DFT results

formula & system & theory & remark & highest temperature of the ALD window (scanned from 50 to 400 °C) [°C] \\
\hline
thermal ALD of Rh on Rh(111) from Rh(acac)(cod), then O2, then CH3OH & doses: 10 Pa for 2 s then 100 Pa for 10 s then 100 Pa for 10 s, with 5 s purges, acac: acetylacetonate, cod: 1,5-cyclooctadiene & a mean-field microkinetic model on optB88-vdW//rev-vdW-DF2 (worse than guessing on published processes) & this model missed its lab check; the model has no sink for the precursor's carbon, so any that stays limits growth; no sign that the precursor is stable & 400 \\
thermal ALD of Mo on Mo(110) from Mo(C6H6)(CO)3, then O2, then CH3OH & doses: 10 Pa for 2 s then 100 Pa for 10 s then 100 Pa for 10 s, with 5 s purges & a mean-field microkinetic model on RPBE//rev-vdW-DF2 (worse than guessing on published processes) & this model missed its lab check; the model has no sink for the precursor's carbon, so any that stays limits growth; no sign that the precursor is stable; saturation is unsure, as dense layers rebuild the surface; the window has gaps; near this end, growth that counts as self-limited may still rise with the dose & 175 \\
thermal ALD of Ru on Ru(0001) from Ru(chd)(CO)3, then O2, then NH3 & doses: 10 Pa for 2 s then 100 Pa for 10 s then 100 Pa for 10 s, with 5 s purges, chd: 1,3-cyclohexadiene & a mean-field microkinetic model on optB88-vdW//rev-vdW-DF2 (worse than guessing on published processes) & this model missed its lab check; the model has no sink for the precursor's carbon, so any that stays limits growth; no sign that the precursor is stable & 75 \\
thermally driven ALD of iridium on the (111) face of Ir from successive pulses of Ir(C5H7O2)(CO)2, O2 and H2 & doses: 10 Pa for 2 s then 100 Pa for 10 s then 100 Pa for 10 s, with 5 s purges, acac: acetylacetonate & a mean-field microkinetic model on rev-vdW-DF2 (worse than guessing on published processes) & this model missed its lab check; the model has no sink for the precursor's carbon, so any that stays limits growth; no sign that the precursor is stable; rests on which adsorbates are assumed to crowd each other; the precursor may go on decomposing, so the real window may end far lower; the film may be impure; near this end, the outcome rests on a by-product's vapour pressure, which is very unsure & 300 \\